DFT-r2SCAN run on Ga8As7N [F-43m], neutral vacancy on the arsenic sublattice (V_{As}), Wyckoff site 24g, x = 0.5, y = 0.25, z = 0.25, arsenic-rich environment finished: defect formation energy = 2.58 eV
DFT-r2SCAN run on B-gadolinium oxide, neutral vacancy on the oxygen sublattice (V_{O}), under O-rich growth conditions, 2a site at x = 0, y = 0, z = 0 finished: defect formation energy = 6.61 eV
DFT-r2SCAN run on CaAs2O6 [P-31m], neutral vacancy on the calcium sublattice (V_{Ca}), under calcium-rich conditions finished: defect formation energy = 13.00 eV
DFT-r2SCAN run on GaZnMg3 [C2/m], neutral vacancy on the zinc sublattice (V_{Zn}), under zinc-rich conditions finished: defect formation energy = 0.50 eV
DFT-r2SCAN run on ZnCa4O5 [I4], neutral vacancy on the calcium sublattice (V_{Ca}), under calcium-rich conditions finished: defect formation energy = 8.74 eV
DFT-r2SCAN run on hexagonal SnMn3, neutral vacancy on the tin sublattice (V_{Sn}), under tin-rich conditions (remark: ends as Mn on Sn's site beside a vacancy of Mn) finished: defect formation energy = 1.75 eV
DFT-r2SCAN run on ordered TiGe1.5Si0.5 [Pmma], neutral vacancy on the titanium sublattice (V_{Ti}), 2f site (0.25, 0.5, 0.61), under Ti-rich conditions finished: defect formation energy = 2.31 eV
DFT-r2SCAN run on Ni2Zn3Si [Fd-3m], neutral Si vacancy, Si-rich finished: defect formation energy = 1.83 eV
DFT-r2SCAN run on HfBaN2 [P4/nmm], neutral vacancy on the barium sublattice (V_{Ba}), under barium-rich conditions finished: defect formation energy = 5.18 eV
DFT-r2SCAN run on ZrCa2O4 [Pbam], neutral vacancy on the zirconium sublattice (V_{Zr}), under zirconium-rich conditions finished: defect formation energy = 16.08 eV
DFT-r2SCAN run on Ga2CuAgO4 [P-6m2], neutral vacancy on the oxygen sublattice (V_{O}), Wyckoff site 2g, x = 0, y = 0, z = 0.18, oxygen-rich environment finished: defect formation energy = 4.25 eV
DFT-r2SCAN run on C49 hafnium digermanide, neutral vacancy on the germanium sublattice (V_{Ge}), Ge-rich chemical potential, lattice site 4c, frac. coords. [0, 0.44, 0.25] finished: defect formation energy = 0.48 eV
DFT-r2SCAN run on CaPtGa2 [Cmcm], neutral Pt vacancy, Pt-rich finished: defect formation energy = 2.76 eV
DFT-r2SCAN run on Mn3As [Cmcm], neutral vacancy on the arsenic sublattice (V_{As}), under arsenic-rich conditions finished: defect formation energy = 3.16 eV
r2SCAN+rVV10 run on Sb4Se3S3 [P21/m], neutral S vacancy, site 2e at 0.38 0.25 0.05, S-rich finished: defect formation energy = 1.59 eV
r2SCAN+rVV10 run on C4H20MnN4Te2 [C2/c], neutral vacancy on the manganese sublattice (V_{Mn}), under manganese-rich conditions finished: defect formation energy = 3.11 eV